Simulation summary

compound & space group & system & method & remark & result \\
\hline
bare Cu2O(111) & - & reaction TiCl4 → TiCl3* + Cl* (dissociative adsorption), periodic cell with a 1.24 nm² cross section & r2SCAN+rVV10 & - & slab HOMO energy vs. vacuum before reaction -5.20 eV; position of the initial slab's lowest empty electronic state relative to E$_{vac}$ -4.31 eV \\
ScAl & Pm-3m & Pt migration by the vacancy mechanism, on Al's site, paired with a vacancy of Al, rich limits set by the pure elements or spontaneous vacancies, ignoring other compounds & optB86b-vdW on r2SCAN geometries & the same calculation in r2SCAN missed its lab check; the whole cell distorts, so it may depend on the cell's size; an upper bound; diffusion in real samples may be far faster & E$_{a}$ for diffusion, equilibrium c$_{v}$, Sc-rich 2.73 eV; E$_{a}$ for diffusion, equilibrium c$_{v}$, Al-rich 3.69 eV \\
4H-carborundum & P6$_{3}$mc & defect pair of a Be atom occupying a Si lattice site and a P atom occupying a C lattice site, 4H polytype, charge -1, on the Si site with 4 C at 1.89 to 1.90 Å and the C site with 4 Si at 1.89 Å, atom: Be with 3 C at 1.85 to 1.86 Å and 1 P at 2.05 Å, part of the defect & HSE06 ΔSCF on r2SCAN geometries & such values missed their lab check, which had only other elements & ΔE$_{B}$(Be 1s) relative to Be_Si (q = -2) 0.20 eV \\
amorphous HfO$_{2}$ with 6.7 F atoms/nm² & - & C atom (bonded to 3 H and N; one of 4 alike) of intact adsorbed SiMe2(NMe2)2, adsorption density 0.84 nm⁻² & r2SCAN ΔSCF on r2SCAN+rVV10 geometries & its lab check passed, but had no case like this; one small patch, and a learned potential made the glass; the surface is metastable, as it has a lower form & C 1s BE (vs. E$_{vac}$ of the adsorbate-free surface, one-point calibration to experiment) 291.72 eV \\
F/Si(100)-(2×1) (1 ML, one F per dimer atom) & - & surface Si atom (bonded to 3 Si, and to N of the adsorbate; 1.4 Å below the adsorbate-free surface's top heavy atom) beside reacted HfCp(NMe2)3 (split into C9H17FHfN2 (with F from the slab, with no bond to the surface) and C2H6N (on Si)), adsorption density 0.85 nm⁻² & r2SCAN ΔSCF on r2SCAN+rVV10 geometries & its lab check passed, but had no case like this; other products may be lower & Si 2p3/2 XPS shift due to initial-state effects, measured from the substrate's own peak 0.07 eV \\
NH$_{3}$-promoted aqueous-phase hydrolysis of the Ti-O linkage in the Ti(OH)$_{3}$-OTi(OH)$_{3}$ cluster representing TiO$_{2}$ & - & reactants plus 3 explicit H2O, etchant conc. 1 M, hydrolysis route & r2SCAN-D4/SMD//B3LYP-D4 & this method missed its lab check; includes the metal's uptake of water; the metal may hold too few waters; forms with a further bridge, which can be much lower, were left out & relative Gibbs free energy of the Ti–O cleavage TS at 25 °C (separated reactants = 0) 15.8 kJ/mol \\
reaction Zr(CH3O)(MeCp)2(CH3)* → Zr(CH3O)(MeCp)2(CH2)* + H* on Si-terminated ZrSi2(021) (axes c < a < b) & - & - & rev-vdW-DF2 & - & C–H distance in the transition state, breaking bond 1.57 Å; imaginary frequency of the transition state (magnitude, rigid slab) 1159 cm^-1; Q$_{ads}$^TS (Bader, net) -0.52 e; zero-point energy correction to the forward activation energy -0.16 eV \\
Ge-Ge bond rupture of GeH-Ge under attack by HF$_{2}$⁻ in aqueous solution, at a corner of a ten-atom cage of germanium with H caps, as on a (111) face (cluster model) & - & microsolvated by 3 additional H2O, c(etchant) = 1 mol/L, direct path without an adduct & ωB97M-V/C-PCM//B3LYP-D4 & this method missed its lab check & Gibbs free energy of the reactant complex relative to the separated reactants at 25 °C 40.1 kJ/mol; free energy at 25 °C of the bond-cleaved intermediate with a new group on the centre, relative to the isolated reactants 140.7 kJ/mol; relative Gibbs energy of TS2 (hydrogen transfer, 25 °C, separated reactants as zero) 145.2 kJ/mol; Gibbs free energy of the product complex relative to the separated reactants at 25 °C 61.0 kJ/mol \\
the gas-phase ligand exchange GaH2(C2H5) + AlH3 → GaH3 + AlH2(C2H5) & - & - & ωB97X-D3(BJ) & - & Ga-H distance (new bond, first product) 1.57 Å; Mayer's bond order for the new gallium-hydrogen bond in the first-listed product 0.96; Hirshfeld charge of Ga in the first product 0.40 e; newly formed Al–C bond distance in product 2 1.95 Å; Mayer bond order of the new Al-C bond in the second product 1.03; Hirshfeld (stockholder) charge on the second product's Al atom 0.51 e \\
*Ir(CH$_{2}$CHCH$_{2}$)$_{3}$ → *Ir(CH$_{2}$CHCH$_{2}$)$_{2}$(CH$_{2}$CCH$_{2}$) + *H on Ir(211) predosed with oxygen to 7.7 atoms nm⁻² & - & simulation cell of 1.82 nm² in the surface plane & harmonic transition-state theory on RPBE//rev-vdW-DF2 & may be too fast, as any rise to the separated fragments isn't counted & lg(k$_{fwd}$/s⁻¹) at 200 °C -23.1; lg(k$_{fwd}$/s⁻¹) at 300 °C -17.0; lg(k$_{fwd}$/s⁻¹) at 400 °C -12.7; log₁₀ of the reaction probability per gas-surface collision at 300 °C, without blocking by the layer -36.3 \\
adsorbate-free W(110) & - & band of the C-C stretch of CH3 bonded to C (mixed with the C-C stretch of C bonded to three C and Ru; the lower in wavenumber of 2 such; one mode per cell) at the reacting site after the step Ru(dmbd)(CO)3 → Ru(dmbd)(CO)2* + CO* (dmbd = 2,3-dimethylbutadiene), lateral cell size 1.1 nm² & r2SCAN+rVV10 & such values missed their lab check in r2SCAN+rVV10; the product may have lower forms & harmonic frequency 733 cm^-1; harmonic vibrational frequency upon H-to-D isotopic substitution 649 cm^-1 \\
monoclinic gallia & - & defect pair of a Fe atom occupying a Ga lattice site and a Zr atom occupying a Ga lattice site, S = 5/2 center of charge +1 and roughly C1 symmetry, on one Ga site coordinated by 6 O at 2.00 Å on average and another by 6 O at 2.00 Å on average & r2SCAN on HSE06 geometries & - & total iron spin population 4.19 electrons; total gallium spin population 0.04 electrons; total oxygen spin population 0.76 electrons; total zirconium spin population 0.00 electrons \\
B diffusion along the (11$\bar{2}$3)[1$\bar{1}$00] symmetric tilt grain boundary in hcp Ru & - & - & PBEsol & the same calculation in r2SCAN missed its lab check & energy penalty for substitutional occupancy by B relative to its most stable state there 1.42 eV; interstitial B energy relative to the most stable B site there 0.00 eV \\
gaseous Zr(NHMe)(NMe2)3⁺ & - & doublet, cation of: tris(dimethylamido)(methylamido)zirconium & ωB97X-D3(BJ) & - & lowest Hirshfeld spin population of any NMe2 ligand 0.01; highest dimethylamido-group spin population (Hirshfeld) 0.93 \\
SiH$_{3}$CH$_{3}$ adsorbed on the Si-terminated (111) face of CoSi$_{2}$ after preadsorption of 6.3 CH$_{2}$CHCH$_{2}$ species per nm² & - & simulation cell of 1.12 nm² in the surface plane & RPBE//rev-vdW-DF2 & the same calculation in rev-vdW-DF2 missed its lab check on clean surfaces; the surface itself rearranges; the search may have missed a lower arrangement of the layer & binding energy to the surface (negative if bound) 0.14 eV; weakening of adsorption relative to the clean surface (positive if weaker) 0.00 eV \\
Ga-site vacancy close to the SiO$_{2}$/GaN(1$\bar{1}$00) interface & - & GaN side of interface 2, depth 4.3 Å, 4 N first neighbours & HISS & one site in one model; the defect moves or rebonds away from this site; not converged with the cell's size; the same calculation in HSE06 missed its lab check & ε(+4/+3) − E$_{VBM}$, GaN 0.41 eV; ε(+3/0) − E$_{VBM}$, GaN 1.16 eV \\
H_O in a-InWO (In:W = 14:1) & - & averaged over sites, E$_{F}$ = CBM, ½O$_{2}$ and ½H$_{2}$ references & DD-PBE0 & a learned potential made the glass; not checked against measurements; single trapped electrons weren't searched, and may be lower in hybrids; some of its traps are shallow in r2SCAN, and may ionise in a larger cell; at some sites another trap is over 1 eV lower & defect formation energy E^f[X^q] for q = -1 4.72 eV \\
alpha-SnO & P4/nmm & interstitial H, charge +1, C1 but nearly Cs symmetry, local vibrational mode: the highest of 3, mainly a stretch of O-H & r2SCAN & the structure may be metastable in r2SCAN; the neighbours' giving way would lower it by roughly 2% & single-mode anharmonic fundamental ν$_{01}$ 2984 cm^-1; anharmonic v = 0 → 2 transition wavenumber 5635 cm^-1; anharmonic fundamental frequency with H replaced by D 2234 cm^-1; anharmonicity-corrected H/D isotopic wavenumber ratio 1.335; percentage change in wavenumber from harmonic to anharmonic -8.9 % \\
O interstitial in low-density amorphous InGaZnO$_{4}$ (5.53 g/cm³) & - & at a site where it rests at charge 0 as a peroxide ion, with O bonded to Ga at 1.86 Å, and O bonded to Zn at 2.12 Å, Zn at 2.14 Å, In at 2.22 Å, Fermi level at the conduction band minimum, against ½O2 & DD-PBE0 & a learned potential made the glass; not checked against measurements, and a related check on crystals missed; one site in one model; a lower form exists & defect formation energy E^f[X^q] for q = -2 -1.95 eV \\
breaking of the Si-N bond of Si(OSiH$_{3}$)$_{2}$(NH$_{2}$)-NHSiH$_{3}$ by HF together with HCl in water (silicon oxynitride cluster model) & - & 3 extra explicit H2O, [preassociated etchant] = 1 M, associative mechanism & ωB97M-V/SMD//B3LYP-D4 & this method missed its lab check; the change with temperature is unreliable; probably overstates the barrier, as another protonated group would leave first; another path, with a much lower barrier, may be taken instead; ωB97M-V's Si-N barriers are far below those from measured etch rates & activation free energy at 80 °C (largest rise from the reactants or any earlier minimum) 32.9 kJ/mol; log₁₀(k$_{TST}$/s⁻¹) per bond (80 °C, [preassociated etchant] = 1 M) 8.0 \\
reaction Ni(dmap)2* → Ni(CH3N(CH3)CH2C(CH3)O)(dmap)* + H* on Al-terminated NiAl(100) & - & dmap: 1-dimethylamino-2-propoxide & harmonic transition-state theory on RPBE//rev-vdW-DF2 & a bond is so stretched that an adsorbate may be little more than its pieces; the barrier may be too low, as DFT didn't follow the whole path & lg(k$_{fwd}$/s⁻¹) at 200 °C 1.5; lg(k$_{fwd}$/s⁻¹) at 300 °C 3.5; lg(k$_{fwd}$/s⁻¹) at 400 °C 5.0 \\
ordered Hf$_{0.5}$Zr$_{0.5}$O$_{2}$ & Pc & oxygen–zirconium divacancy, O site, 2 Hf + 1 Zr neighbours at a mean 2.11 Å, net moment 0 μB at charge +2 and 1 μB at charge +1, metastable form at charge +2 & DD-r2SCAN & a lower electronic state was found; such values missed their lab check & structural relaxation energy of the q = +2 state from the atomic positions of the q = +1 state 1.27 eV; structural relaxation energy of the q = +1 state from the atomic positions of the q = +2 state 5.33 eV \\
a-Si$_{2}$N$_{2}$O terminated by NH$_{2}$ (1.7 nm⁻²), OH (3.4 nm⁻²) and NH (3.4 nm⁻²) & - & O atom (in C2HF3O2; bonded to H and C; accepting an H bond from O) of reacted CF3COOH (inserted into a surface Si-N bond), adsorption density 0.85 nm⁻² & r2SCAN ΔSCF on r2SCAN+rVV10 geometries & its lab check passed, but had no case like this; one small patch, and a learned potential made the glass; the surface is metastable, as it has a lower form; other products may be lower & O 1s BE (vs. E$_{vac}$ of the adsorbate-free surface, one-point calibration to experiment) 538.72 eV; O 1s BE shift from the substrate signal 2.37 eV; O 1s XPS shift due to initial-state effects, measured from the substrate's own peak 1.39 eV; final-state term of ΔE$_{B}$(O 1s) relative to the substrate peak 0.98 eV \\
zinc-blende cadmium(II) telluride & F$\bar{4}$3m & defect pair of a vacant Te site and H at an interstitial site, ground-state structure at each charge state q & DD-r2SCAN & not checked against measurements & (-/+) thermodynamic transition level above the valence band edge 1.49 eV; pressure coefficient of the (+1/-1) transition level relative to the valence band maximum -124 meV/GPa; pressure coefficient of E$_{C}$ − ε(+1/-1) 207 meV/GPa \\
Si–Ge bond cleavage in Si(GeH$_{3}$)(OH)$_{2}$-GeH$_{3}$ (SiGe cluster model) by HF with HCl in aqueous solution & - & 3 extra explicit H2O, [preassociated etchant] = 1 M, associative mechanism & PBE0-D3(BJ)/SMD//B3LYP-D4 & this method missed its lab check; the change with temperature is unreliable; ωB97M-V's barriers for Ge and SiGe are far above those from measured etch rates & log₁₀(k$_{TST}$/s⁻¹) per bond (80 °C, [preassociated etchant] = 1 M) -0.3 \\
cubic ordered AlSb$_{0.75}$As$_{0.25}$ & P$\bar{4}$3m & Pd atom occupying an Al lattice site, ordered alloy & DD-RSH-CAM & - & 300 K emission peak width (FWHM) for capture of a CBM electron by the 0 charge state 0.23 eV \\
short-circuited TiN(111)/Al$_{0.67}$Sc$_{0.33}$N(0001)/TiN(111) capacitor with a wurtzite film and Ti-terminated electrodes & - & 8 cation planes thick, ordered alloy with zigzag chains of the rarer cation, rock-salt TiN strained to fit the film, abrupt single-domain model, with 1/3 H added for each outermost cation at its top interface, polarized away from the top interface, planes counted from the interface that the polarization points away from & r2SCAN+rVV10 & not checked against measurements; the electrode is strained by up to 5.6% & N(E$_{F}$) in cation plane 7 0.0064 per eV per cation; N(E$_{F}$) in cation plane 8 0.020 per eV per cation \\
amorphous InGaZnO_x (In/Ga/Zn molar ratio 1/4/1) & - & O atom (bonded to 3 Ga; 2.86 Å from the defect) at an O vacancy holding one H (charge -1; as H on metal; the missing O was bonded to 1 In and 2 Ga; nearest metals Ga at 1.8 Å, Ga at 2.0 Å, In at 2.5 Å, Zn at 3.3 Å and Ga at 3.4 Å) & HSE06 on r2SCAN geometries & such values missed their lab check; a learned potential made the glass; it may ionize in a larger cell; metals trap two of the electrons, and in HSE06 such forms are almost never as stable as charge +1 & ¹⁷O quadrupolar coupling constant C_Q 5.50 MHz \\
tetragonal Ru$_{2}$Al$_{3}$ & I4/mmm & V_Ru–C complex, C with 4 Ru and 1 Al neighbors, one Al leaving its site to form the antisite Al_Ru, incl. vacancy formation, μ_C from CH$_{4}$ consumed and H$_{2}$ released, μ_Ru from pure Ru & r2SCAN & not checked against measurements & solution energy E$_{sol}$ excluding zero-point energy 5.17 eV; heat of solution with zero-point correction 4.60 eV \\
amorphous In-Ga-Zn oxide (In:Ga:Zn = 1:2:1) & - & O atom (bonded to 1 In, 1 Ga and 1 Zn; 2.66 Å from the defect) at interstitial H (charge +1; as a hydroxyl; nearest metals Ga at 2.4 Å, Zn at 2.6 Å, Ga at 2.7 Å, Ga at 3.3 Å and In at 3.4 Å) & r2SCAN & such values missed their lab check; a learned potential made the glass & ¹⁷O quadrupolar coupling constant C_Q 5.94 MHz; asymmetry parameter η of the electric field gradient tensor 0.57 \\
cubic ruthenium monosilicide & Pm$\bar{3}$m & Rh atom occupying a Ru lattice site & RPBE on r2SCAN geometries & not checked against measurements & dissolution energy of Rh with elemental bulk Rh and Ru as reference states 0.20 eV \\
2H-aluminium nitride & - & Zr atom occupying an Al lattice site, charge -1, spin 1, about C3v symmetry, nucleus: Zr with 5 N at 2.14 to 2.66 Å, part of the defect and with the most spin & r2SCAN on HSE06 geometries & not checked against measurements & ⁹¹Zr quadrupole coupling constant C$_{Q}$ -17.4 MHz \\